First-principles data

Crystal; Space group; System; Theory; Formation energy [eV/atom]
Bi₂TlK₂F₁₀; #127; -; r²SCAN; -2.6
BaFe2GeSe6; P4212; -; r²SCAN; -0.8
SnHgRb₂; #63; -; r²SCAN; -0.3
SnZnSiO₅; #2; -; r2SCAN+rVV10; -2.3
Zn2In2S5; Cm; no spin; r2SCAN+rVV10; -0.8
GaSc₂P; #63; -; r²SCAN; -1.2
YAg3PdO4; P3; -; r²SCAN; -1.2
SrTiTeO5; Pc; -; r²SCAN; -2.5
CuK₄Sb₃; #24; -; r²SCAN; -0.5
InZn₂AsN₄; #121; -; r²SCAN; -0.1
Sc₂SbS₅; #2; -; r2SCAN+rVV10; -1.4
Fe32AsSe8S23; Cm; -; r²SCAN; -0.5
Mo3As5; Cm; -; r2SCAN+rVV10; -0.2
SnCu₆O₈; #225; -; r2SCAN+U; -1.0
Cr₂LaSi₂; #139; -; r²SCAN; -0.5
Lu₂CaSrO₅; #11; -; r²SCAN; -3.5
Al₂SeF₄; #63; -; r2SCAN+rVV10; -3.1
YAu3P2; C2/m; -; r2SCAN+rVV10; -0.5
NiBaTe₃; #11; -; r²SCAN; -0.9
AuPtDy; #62; -; r²SCAN; -1.1
Mn₂CrTaHfSiH₃; #8; -; r²SCAN; -0.3
Pd₃B₂; #194; -; r²SCAN; 0.0
LiMoO3; Cc; -; r2SCAN+U; -2.1
CdHoLiP₂; #129; -; r²SCAN; -0.9
In4C; Pm-3m; -; r²SCAN; 0.7
GaIn₃Fe₃MnO₁₂; #15; -; r2SCAN+U; -1.8
Al₄Pd₂Fe; #166; -; r²SCAN; -0.6
HfAg₂SiO₅; #14; -; r²SCAN; -2.3
Ru₃MgSb₃; #8; -; r2SCAN+rVV10; -0.2
VAsO₄F; #8; -; r2SCAN+U+rVV10; -1.8
Zn₂SnO₆C; #11; -; r2SCAN+rVV10; -1.7
Cs₄Mn₃AsF₁₅; #129; -; r2SCAN+U; -2.9